HSE06 on HSE06+D3(BJ) geometries predicts that an S atom (bonded to 3 Mo at 2.39 Å; 1.5 Å into the monolayer MoS2 from the interface) in a stack of amorphous SiO2 on single-layer MoS2 (remark: one small model of the interface) has a q_S (IAO, ground state) of -0.21 e.

HSE06 predicts that an added S atom (bonded to 2 Si at 2.12 Å with an angle of 102°; 4.8 Å into the amorphous Si4O5N2 from the interface) at an N dangling bond (backed by two Si) with S in place of the N (charge 0; 4.8 Å into the amorphous Si4O5N2 from the interface) in a stack of Si4O5N2 film on the Si(001) substrate (remark: one small model of the interface) has a q_S (IAO, ground state) of -0.44 e.